With PBEsol, we obtain for orthorhombic Ta₂Ti₃Zr₃N₂ (No. 69) an E_f of -0.74 eV atom⁻¹.
With r2SCAN, we obtain for Zn substituting for Pt in fluorite-type PtAl2 (Fm-3m) (1 in 8) a unit-cell parameter a of 5.906 Å, an avg. dopant–NN distance (8 neighbors) of 2.591 Å and a volume change per atom of 0.080 %.
With TM, we obtain for a neutral H interstitial in Sc5Ir3 (P-1) (32-atom cell, Sc-rich) (remark: doubtful: it includes the strain energy of another functional's geometry) a formation enthalpy of -0.47 eV.
With r2SCAN, we obtain for a neutral Hf-on-Co antisite defect in monoclinic Co₄Hf₂ScSi₄ (No. 12) (33-site supercell, all Δμ = 0 relative to the elemental phases) a formation enthalpy of 1.87 eV.
Calculations on the (010) surface of orthorhombic Sn₂Ti (No. 70) (slab thickness = 7.3 Å) with r2SCAN yield a N(E) within ~0.2 eV of E_F of 0.648 states/eV per atom.
With r2SCAN, we obtain for Ga-site Cd in tetragonal Ga₂Pt₉Nb (No. 123) (1/4 substitution) a unit-cell parameter a of 3.959 Å, a unit cell dimension c of 11.78 Å, an avg. dopant–NN distance (12 neighbors) of 2.825 Å and a volume change per atom of 1.124 %.
Calculations on the (100) surface of tetragonal PtFe₂Mn (No. 139) (slab thickness = 5.4 Å) with PBEsol (remark: not the ground state) yield a surface energy γ of 2.38 J/m².
With PBEsol, we obtain for monoclinic CdNaCsO₂ (No. 15) a m_h* (harmonic average over directions) of 1.379 m0, a modulus of rigidity (Hill average) of 11.73 GPa, a Hill-averaged Young's modulus of 32.63 GPa, a maximum zone-centre vibrational frequency of the computational cell of 458.6 cm^-1, a Poisson's ratio (Voigt–Reuss–Hill average) of 0.391 and a polycrystalline longitudinal elastic wave velocity v_l of 3.519 km/s.
Calculations on Na5HClF3 (Cm) with SevenNet-0+D3(BJ) (machine-learned potential) yield a bulk modulus B_0 of 33 GPa.
With r2SCAN, we obtain for the (100) surface of orthorhombic Mn₂MoB₄ (No. 71) (slab thickness = 6.0 Å) a N(E) within ~0.2 eV of E_F of 0.322 states/eV per atom, a spin polarization near the Fermi level of 6.49 % and a max. atomic spin moment m_s of 3.039 μ_B.
As measured, PbTe (Fm-3m) has a bulk modulus of 41.1 GPa (NaCl type, single crystal, 298 K, ultrasonic). Calculations on rock-salt PbTe (No. 225) with PBEsol yield a bulk modulus B_0 of 45 GPa.
With r2SCAN, we obtain for the (100) surface of orthorhombic Cd₂MgO₃ (No. 36) (slab thickness = 5.3 Å) a CBM depth below vacuum of 4.05 eV.
Calculations on tetragonal NiFeZrSi₂ (No. 119) with r2SCAN yield a N(E) within ~0.4 eV of E_F of 0.533 states/eV per atom.
Calculations on Pb substituting for Si in Hf2Si (I4/mcm) (1 in 8) with r2SCAN+SOC yield a N(E) within ~0.4 eV of E_F of 0.411 states/eV per atom.
With r2SCAN+rVV10, we obtain for the (100) surface of orthorhombic BiNi (No. 63) (slab thickness = 5.5 Å) a surface energy γ of 1.01 J/m².
With r2SCAN, we obtain for Fe substituting for Ni in Y2Ni2Ga (Immm) (1 in 12) a N(E) within ~0.4 eV of E_F of 0.705 states/eV per atom, a spin polarization near the Fermi level of -4.34 % and a max. atomic spin moment m_s of 2.652 μ_B.
With PBEsol, we obtain for a neutral vacancy on the Sr sublattice in tetragonal Al₂Au₂Sr (No. 129) (40-site supercell, all Δμ = 0 relative to the elemental phases) a formation enthalpy of 3.46 eV.
With MS-PBEl, we obtain for the (100) surface of NbAu (Cmme) (7.2 Å film) (remark: doubtful: it includes the strain energy of another functional's geometry) a surface energy γ of 1.85 J/m².
With LDA, we obtain for Ti-site Sc in cubic SnTi₃ (No. 221) (doped with 16.7% scandium) a N(E) within ~0.4 eV of E_F of 1.408 states/eV per atom.
Calculations on a (100) thin film of In₆Y (~10 Å thick, outermost In replaced by Ga) with HSE06 yield a N(E) within ~0.2 eV of E_F of 0.372 states/eV per atom.
With N12, we obtain for tetragonal SnMgBa₄ (No. 123) an atomic volume of 47.1 Å³ per atom.
With HSE06, we obtain for trigonal MoTa₂Si₂C₅ (No. 156) a N(E) within ~0.4 eV of E_F of 0.324 states/eV per atom.
Calculations on a neutral vacancy on the Ge sublattice in monoclinic Sr₃Li₄Ge₂N₆ (No. 12) (45-site supercell, all Δμ = 0 relative to the elemental phases) with HSE06 (remark: doubtful: it includes the strain energy of another functional's geometry) yield a formation enthalpy of 8.05 eV.
Calculations on a neutral vacancy on the Se sublattice (site 2 of 2) in tetragonal Sr₅SSe₄ (No. 139) (30-atom supercell) with N12 yield a cell spin magnetic moment of 0.000 μ_B and a max. atomic spin moment m_s of 0.000 μ_B.